DFT results

With DD-PBE0 on HSE06 geometries, we obtain for the copper interstitial (Cu_i) in sapphire (aluminum oxide) (charge +2, spin 1/2, about Ci symmetry, nucleus: Al with 6 O at 1.82 to 2.07 Å, 3.7 Å from the atom with the most spin, mean of 4 alike) (remark: the isotropic part lacks core polarization) a ²⁷Al isotropic hyperfine coupling constant of 1.72 MHz and a ²⁷Al anisotropic hyperfine constant b (A∥ = a + 2b) of 0.69 MHz.
Calculations on the dissociation of adsorbed CHC(C)O into adsorbed CC(C)O and H on Ru(10-15) with rev-vdW-DF2 (remark: not checked against measurements) yield a reaction energy for separately adsorbed reactants and products of 0.02 eV.
Calculations on star-C4 adsorbed on Ni-terminated δ-Ni2Si(100) (axes b < a < c) (star-C4: three bare carbon atoms around a fourth) with r²SCAN+rVV10//rev-vdW-DF2 (remark: the same calculation in rev-vdW-DF2 missed its lab check; the surface itself rearranges) yield a formation energy referenced to gas-phase CH4 and H2 of 9.62 eV.
With r²SCAN+rVV10, we obtain for a free-standing (001) film of 6 cation layers cut from anatase (I41/amd) TiO2 (2×2 cell, with 3 HCl taken up on each face per 57 Å² cell) (remark: not checked against measurements; sensitive to the arrangement of H) a d_1,2 (cation layers numbered from the higher-E_vac surface) of 2.368 Å, a d_2,3 (cation layers numbered from the higher-E_vac surface) of 2.382 Å, a d_3,4 (cation layers numbered from the higher-E_vac surface) of 2.383 Å, a d_4,5 (cation layers numbered from the higher-E_vac surface) of 2.379 Å and a d_5,6 (cation layers numbered from the higher-E_vac surface) of 2.361 Å.
Calculations on an inhibitor layer of trimethoxy(phenyl)silane (bound by SiPh(OMe)3 → SiC8H11O2* + CH3O*) on bare TiN(100) (1.78 nm² cell, 0.6 molecules per nm²) with r²SCAN+rVV10 yield a work function Φ of 2.43 eV.
With scalar-relativistic PBE0, we obtain for an isolated neutral V–Xe atom pair (lowest electronic state found, relative to the separated-atom limit) (remark: not checked against measurements) an interatomic potential energy U(r) at r = 0.7 Å of 648.0 eV, an interatomic potential energy U(r) at r = 0.8 Å of 411.1 eV, an interatomic potential energy U(r) at r = 0.9 Å of 272.3 eV, an interatomic potential energy U(r) at r = 1 Å of 182.0 eV, an interatomic potential energy U(r) at r = 1.1 Å of 121.2 eV and an interatomic potential energy U(r) at r = 1.2 Å of 81.89 eV.
Calculations on gaseous BeMe⁻ (singlet, anion of: methylberyllium) with ωB97X-D3(BJ) yield a Hirshfeld charge of the beryllium atom of -0.53 e and a total Hirshfeld charge of the methyl group of -0.47 e.
With HSE06 ΔSCF on r²SCAN geometries, we obtain for an In atom (neighbours O at 2.11, 2.12, 2.20 and 2.24 Å; H at 1.78 Å; nearest metal Zn at 3.01 Å; 1.78 Å from the defect) at an O vacancy holding one H (charge -1; as H on metal; the missing O was bonded to 2 In and 1 Zn; nearest metals In at 2.0 Å, In at 2.1 Å, Zn at 2.4 Å, Ga at 2.8 Å and Ga at 2.9 Å) in amorphous InGaZnO4 (remark: not checked against measurements; a learned potential made the glass; metals trap two of the electrons, and in HSE06 such forms are almost never as stable as charge +1; without the cell's charged background, about 0.2 eV higher per unit of positive charge) a ΔE_B(In 3d) with respect to the pristine-film In average of 0.13 eV.
Calculations on an isolated neutral C–Tl atom pair (lowest electronic state found, positive when Tl carries the partial positive charge) with scalar-relativistic r²SCAN yield a dipole moment with the atoms 1.1 Å apart of 0.90 D, a dipole moment with the atoms 1.2 Å apart of 1.47 D, a dipole moment with the atoms 1.3 Å apart of 1.93 D, a dipole moment with the atoms 1.4 Å apart of 2.28 D, a dipole moment with the atoms 1.5 Å apart of 2.55 D and a dipole moment with the atoms 1.6 Å apart of 2.77 D.
Calculations on the reaction Hf(OtBu)4 → C16H35HfO4* + H* (by C-H scission; Hf(OtBu)4 = tetrakis(tert-butoxo)hafnium) at a full inhibitor layer of ethanol (bound by EtOH → C2H5O* + ½ H2; 6.7 per nm²) on clean tungsten (110) surface (lateral cell area 1.48 nm², under 10 Pa of gas) with transition-state theory on optB88-vdW//r²SCAN+rVV10 (remark: not checked against measurements; a product has no bond to the surface, and might desorb; an unconfirmed saddle; assumes that the H is carried off; with estimated vibrations) yield a log10 of the net rate per site in s⁻¹ at 150 °C, for this reaction in the absence of competing ones of -25.5, a log10 of the net rate per site in s⁻¹ at 250 °C, for this reaction in the absence of competing ones of -22.1 and a log10 of the net rate per site in s⁻¹ at 350 °C, for this reaction in the absence of competing ones of -19.7.
With LAK on r²SCAN geometries, we obtain for an O atom (bonded to 1 In, 1 Ga and 1 Zn; 3.36 Å from the defect) at an O vacancy (charge 0; the missing O was bonded to 1 Ga and 2 Zn; nearest metals Ga at 1.6 Å, Zn at 1.6 Å, Zn at 2.8 Å, Zn at 3.0 Å and Zn at 3.3 Å) in amorphous oxide with a metal composition of In:Ga:Zn = 2:1:1 (remark: such values missed their lab check; a learned potential made the glass) a ¹⁷O NMR quadrupolar coupling parameter C_Q of -3.24 MHz.
Calculations on the etch step (*Si)SiF3 + HCl(g) → *SiH + SiClF3(g) (HCl breaking the last Si-Si back bond; once the site has reacted with 2 F2) on fluorine-passivated Si(100)-2×1 surface with one fluorine atom on each dimer atom (1.18 nm² supercell) with HSE06-D3(BJ)//r²SCAN+rVV10 with a ωB97M-V cluster correction (remark: r2SCAN+rVV10 missed its lab check on barriers; may include the relief of strain in an etched pit) yield a reverse barrier from the adsorbed products of 3.31 eV.
Calculations on Hf(NMe2)4 adsorbed on hydroxylated monoclinic HfO2(001), with 7.6 bridging OH per nm² (coverage 0.95 per nm², reacted: HfC8H25N4 (with H from the surface, on Hf and O)) with HSE06-D3//r²SCAN+rVV10 (remark: not checked against measurements; other products may be lower) yield a reactive chemisorption energy, gas-phase reference (negative = exothermic) of -3.01 eV.
Calculations on a Zn atom (bonded to 4 O; 3.19 Å from the defect) at interstitial H (charge -1; as a hydroxyl; nearest metals Zn at 2.3 Å, Zn at 2.5 Å, Zn at 2.7 Å, In at 2.7 Å and In at 2.8 Å) in amorphous In-Ga-Zn oxide (In:Ga:Zn = 4:2:3) with r2SCAN (remark: such values missed their lab check; a learned potential made the glass; it may ionize in a larger cell; metals trap two of the electrons, and in HSE06 such forms are almost never as stable as charge +1) yield a ⁶⁷Zn quadrupole coupling C_Q (eQV_zz/h) of 21.9 MHz and an asymmetry parameter of the nuclear quadrupole interaction of 0.53.
Calculations on the gas-phase dissociative ionization e⁻ + RuH(CO)2 → Ru(CO)2⁺ + H + 2 e⁻ with PBE0-D3(BJ)//ωB97X-D3(BJ) (remark: not checked against measurements) yield a 0 K thermochemical threshold energy of 10.09 eV.
With scalar-relativistic Hartree-Fock, we obtain for an isolated neutral Be–Au atom pair (lowest electronic state found, unrestricted calculation) (remark: unlike r2SCAN's) a net number of unpaired electrons at 0.3 Å of 3.
Calculations on an isolated neutral Cr–Ag atom pair (lowest-energy state found, ratio of the interatomic potential to the unscreened nuclear repulsion) with scalar-relativistic r²SCAN (remark: not checked against measurements) yield a Coulomb screening factor for atoms 2 Å apart of 5.69e-05, a Coulomb screening factor for atoms 2.2 Å apart of -0.000100 and a Coulomb screening factor for atoms 2.4 Å apart of -0.000175.
Calculations on a vacancy of Hf next to interstitial H in HfZrO4 in Pc (an ordered alloy, in its lowest form at each charge) with r2SCAN (remark: not checked against measurements) yield a lowest principal value of the defect elastic dipole, q = -3, Fermi energy at the valence-band maximum (expansion positive) of 3.0 eV, a P_2 (principal elastic dipole components ordered P_1 ≤ P_2 ≤ P_3, positive = expansive), q = -3, E_F = E_VBM of 11.1 eV and an elastic dipole tensor, max. principal value (q = -3, E_F at VBM, > 0 for expansion) of 13.7 eV.
Calculations on the Σ19 (532)[-111] symmetric tilt grain boundary in fcc Cu with LAK + Landauer transport (remark: the same calculation in r2SCAN missed its lab check) yield an areal resistance of 0.167 fΩ m², a mean electron reflection probability of 15.9 % and a conductance per area from the Landauer formula of 0.9514 ×10¹⁵ S/m².
Calculations on RuCpEt(CO)2 adsorbed on dried amorphous SiO2, with strained, exposed Si and 1.4 free OH per nm² (coverage 0.69 × 10¹⁴ cm⁻², molecular state) with r²SCAN+rVV10 (remark: one small patch, and a learned potential made the glass; the surface is metastable, as it has a lower form) yield a q_ads (Bader, net) of 0.05 e and a VL shift upon adsorption of -0.16 eV.
With r²SCAN+rVV10//PBE0-D3(BJ), we obtain for the gas-phase reaction Ta2I10 → 2 TaI5 (remark: not checked against measurements) a reaction enthalpy for dissociation at 298 K of 54.9 kJ mol⁻¹.
With rev-vdW-DF2 on r²SCAN+rVV10 geometries, we obtain for single Cr atom on freestanding 1H-WS2 monolayer with two adjacent S vacancies in the top S layer (remark: the same calculation in r2SCAN+rVV10 missed its lab check) an adsorption energy at the most stable site, relative to the isolated atom (positive = bound) of 2.81 eV, an energy at the penetration transition state, referenced to the free atom of 0.04 eV, an energy at the most stable site relative to an adatom on the pristine sheet of -1.74 eV and an energy at the through-sheet saddle point with respect to an adatom on the defect-free sheet of 1.12 eV.
Calculations on F⁻ production by DEA to gas-phase PbF3 with PbF2 as the neutral fragment with CCSD(T)//ωB97X-D3(BJ) (remark: not checked against measurements) yield a 0 K thermochemical threshold energy of -2.03 eV.
With r²SCAN+rVV10 on r²SCAN geometries, we obtain for an extra Al atom in amorphous Si2N2O (Fermi level at mid-gap) (remark: not checked against measurements; a learned potential made the glass; the guest binds to a flaw of the glass in some cells) a lowest-energy charge state of 1 e.